AlN (wurtzite), Zn content 8.33% and Si content 8.33% of cation sites, (0001) layer biaxially strained by +3%, one Al40Zn4Si4N48 quasirandom cell, no configurational averaging | LDA (remark: not checked against measurements) | static dielectric constant perpendicular to c at fixed strain: 9.09 | static relative permittivity εr along c at constant strain: 10.72
gas-phase dissociative ionization e⁻ + SiMe3(Me-amd) → SiMe3 + Me-amd⁺ (rearranged) + 2 e⁻, Me-amd: N,N'-dimethylacetamidinato | ωB97M-V//ωB97X-D3(BJ) (remark: not checked against measurements) | thermodynamic threshold (T = 0 K): 12.37 eV
amorphous InGaZnO4 (a-InGaZnO4), In atom (neighbours O at 2.07, 2.12, 2.13, 2.14 and 2.36 Å; nearest metal Zn at 3.20 Å; 2.57 Å from the defect) at an O vacancy (charge +2; the missing O was bonded to 1 In, 1 Ga and 1 Zn; nearest metals Zn at 2.3 Å, In at 2.6 Å, Ga at 2.7 Å, Zn at 3.2 Å and In at 3.4 Å) | r²SCAN (remark: not checked against measurements; a learned potential made the glass; without the cell's charged background, about 0.2 eV higher per unit of positive charge; with the core hole its sign may differ) | ΔEB(In 1s, initial state) with respect to the pristine-film In average: 0.23 eV | initial-state In 1s core-level shift (CLS) from the same atom's binding energy in the pristine structure: 0.57 eV
non-crystalline HfO2 with 6.7 surface OH groups per square nanometer, reaction O-H* + Hf(MeCp)2Me(OMe) → O-Hf(MeCp)2Me* + MeOH (Hf(MeCp)2Me(OMe) = methoxo(methyl)bis(methylcyclopentadienyl)hafnium) at a full inhibitor layer of (dimethylamino)trimethylsilane (bound by SiMe3(NMe2) + H* → SiC3H9* + C2H7N; 2.5 per nm²), less one molecule per cell,, 1.19 nm² surface unit cell, gas-phase pressure of 10 Pa | transition-state theory on HSE06-D3(BJ)//r²SCAN+rVV10 (remark: not checked against measurements; one patch of a glass that a learned potential made; with estimated vibrations) | log10 of the forward rate constant from the adsorbed state (s⁻¹) at 250 °C: -5.8
hydroxylated α-cristobalite SiO2(101) (4.9 OH/nm², single silanols), etch step (*O)Si(OH)3 + H3PO4(g) → *OH + Si(OH)3(OPO(OH)2)(g) (H3PO4 breaking the last Si-O back bond; once the site has reacted with 2 H2O), cell area 1.63 nm² | RPBE//r²SCAN+rVV10 (remark: not checked against measurements) | reactant adsorption energy (negative if bound): -0.46 eV | energy of the separated products relative to the separated reactants: -0.11 eV | reaction energy from separated reactants to separated products at the most favorable site found: -0.22 eV
cyclo[CCCHCHCH] adsorbed on Mo(110) precovered with 10.7 O per nm², 1.12 nm² cell | rev-vdW-DF2 (remark: the layer has a lower arrangement that the search missed) | nearest surface Mo distance from adsorbate C: 2.15 angstrom | longest carbon-carbon bond length in the adsorbate: 1.49 angstrom | intra-adsorbate C–H bond length: 1.09 angstrom
Cl-covered Pt(111) at a coverage of 5.0 Cl atoms/nm², starting from the clean surface, 0.80 nm² supercell | r²SCAN+rVV10 (remark: r2SCAN+rVV10's magnetism here may be an artefact) | mean Bader charge of added Cl bonded to 2 Pt: -0.32 e | average Cl–Pt bond length of added Cl bonded to 2 Pt: 2.409 angstrom
clean W(110), reaction [C2H3O2]* + MoOF4 → F* + [C2H3O2]MoOF3* at a full inhibitor layer of acetic acid (bound by AcOH → C2H3O2* + ½ H2; 7.4 per nm²), surface cell area 1.48 nm² | optB88-vdW//r²SCAN+rVV10 (remark: not checked against measurements; a higher saddle may lie on the way; from a constrained structure, not a true saddle) | ΔETS (vs. separated reactants): 1.06 eV
ruthenium metal (Ru) [P63/mmc], freestanding (10-10) thin film (t = 0.7 nm), 6 atomic planes, Ru termination top and bottom with bulk-truncated d12 = 0.78 Å, ordered N adsorption on the top side, coverage 8.7 atoms/nm², 300 K, I ∥ [0001] | r²SCAN (remark: not checked against measurements; magnetic here, unlike the bulk, perhaps spuriously; functionals differ widely on its moments) | ballistic conductance per unit width for a Fermi level shift of -0.2 eV: 5.55 G₀/nm | ballistic conductance per unit width for a Fermi level shift of -0.1 eV: 6.15 G₀/nm | ballistic conductance per unit width for a Fermi level shift of +0.1 eV: 6.25 G₀/nm | ballistic conductance per unit width for a Fermi level shift of +0.2 eV: 6.89 G₀/nm
gaseous SiOI2, name: diiodooxosilicon | ωB97X-D3(BJ) | zero point energy (ZPE): 0.162 eV
RuSi [Pm-3m], interstitial B, under 1 bar each of B2H6 and H2, if no compound forms | r²SCAN (remark: not checked against measurements) | log10 of the equilibrium concentration of dissolved B in atoms per host atom at 100 °C: -31.6 | log10 of the equilibrium concentration of dissolved B in atoms per host atom at 400 °C: -15.3 | log10 of the equilibrium concentration of dissolved B in atoms per host atom at 800 °C: -7.5
hydroxylated wz-ZnO(0001) with 5.6 bridging OH per nm², reaction O-H* + O-ZnEt* → (O)2Zn* + C2H6 (later ligand exchange; following O-H* + ZnEt2 → O-ZnEt* + C2H6; the grafted Zn is bonded to one O and one OH of the surface), 1.08 nm² supercell | transition-state theory on rev-vdW-DF2//r²SCAN+rVV10 (remark: r2SCAN+rVV10 missed its lab check on barriers; may be largely strain; the polar slab has an unscreened field) | log10 k (k in s⁻¹) at 100 °C: -5.3 | log10 k (k in s⁻¹) at 200 °C: -1.7 | log10 k (k in s⁻¹) at 300 °C: 0.7 | log10 k (k in s⁻¹) at 400 °C: 2.4